First-principles data

Q: What does HSE06 give for the CdHg₂Zn₂Se₅(100) surface (Imm2, #44) (4.2 Å film)?
A: The calculated smallest direct gap is 2.196 eV.

Task: estimate the PBEsol result for the PuTe₂(100) surface (P4/nmm, #129) (10.9 Å film).
Answer: net magnetic moment 1.6 μB per atom

Q: What does LDA give for Al₄TeSeS₂ (Cm, #8) (remark: doubtful)?
A: The hole mass (harmonic mean over directions) is 0.327 m_e.

Q: What does r²SCAN give for the RbKNaSb(10-10) surface (P-3m1, #164) (14.6 Å film)?
A: The surface energy is 0.5 J/m².

Q: What does SOGGA11 give for BaSrAl₄Ge₄ (Cmmm, #65)?
A: The volume is 24 Å³ per atom.

Q: What does HISS give for the V₇Mo₂(100) surface (C2/m, #12) (4.5 Å film) (remark: doubtful: it includes the strain energy of another functional's geometry)?
A: The surface energy is 3.1 J/m².

Task: estimate the r²SCAN result for Si substituting for Ge in Mg₂YCu₂Ge₂ (R-3m, #166) (1 in 14).
Answer: lattice constant a 4.213 Å, lattice constant c 24.31 Å, mean distance from the doped site to its 3 nearest neighbours 2.376 Å and change in volume per atom -0.210 %

Task: estimate the HSE06+D3(BJ) result for S substituting for Br in RhTe₆Br₃ (R-3c, #167) (1 in 12) (remark: doubtful: it includes the strain energy of another functional's geometry).
Answer: substitution energy 1.7 eV

Q: What does HSE06 give for a two-dimensional crystal of γ-PdCl₂ (4 layers)?
A: The mean electron effective mass is 0.75 electron masses.

Q: What does r²SCAN give for Bi substituting for Sn in A15 Nb₃Sn (Pm-3n, #223) (1 in 8)?
A: The lattice constant a is 5.309 Å, the mean distance from the doped site to its 12 nearest neighbours is 2.998 Å and the change in volume per atom is 0.400 %.

Task: estimate the LDA result for Pb substituting for In (site 1 of 2) in In₂GaAl₃P₆ (P3m1, #156) (1 in 6).
Answer: calculated gap between filled and empty levels 0.000 eV

Q: What does PBEsol give for HfZrN (P3m1, #156)?
A: The elastic constant C13 is 98.19 GPa, the elastic constant C33 is 330.6 GPa, the elastic constant C44 is 38.12 GPa, the Poisson's ratio (Hill average) is 0.333, the longitudinal speed of sound in a polycrystal is 5.023 km/s and the transverse speed of sound in a polycrystal is 2.512 km/s.

Task: estimate the PBEsol result for Nb substituting for W in Fr2WF6 (Fm-3m) (1 in 4).
Answer: substitution energy -3.7 eV

Q: What does SevenNet-l3i5 (machine-learned potential) give for Zn substituting for Mg (site 5 of 5) in Mg5In (C2) (1 in 50)?
A: The substitution energy is 0.0 eV.

Q: What does PET-OMat-S (machine-learned potential) give for Ru₂CoNi (P-6m2, #187)?
A: The elastic constant C44 is 100.7 GPa, the Poisson's ratio (Hill average) is 0.289, the longitudinal speed of sound in a polycrystal is 5.993 km/s, the transverse speed of sound in a polycrystal is 3.262 km/s and the elastic Debye temperature is 468.4 K.

Q: What does r²SCAN give for Ni substituting for Li in LiFeSiO₄ (Pc, #7) (1 in 4)?
A: The lattice constant a is 4.965 Å, the lattice constant b is 5.473 Å, the lattice constant c is 7.847 Å, the mean distance from the doped site to its 4 nearest neighbours is 1.994 Å and the change in volume per atom is 0.022 %.